[PBE+D4] fcc calcium metal, +2% biaxial strain in the (111) plane (remark: doubtful): direction-averaged Drude plasma frequency = 3.994 eV, basal-plane Drude plasma energy ħω_p = 4.129 eV
[GGA-PBEsol] Al1 Cu2 Ru1 [F-43m]: direction-averaged Drude plasma frequency = 4.744 eV, mean ρ0 × λ over crystal directions = 13.21 10⁻¹⁶ Ω m², polycrystalline Poisson's ratio ν (Hill average) = 0.357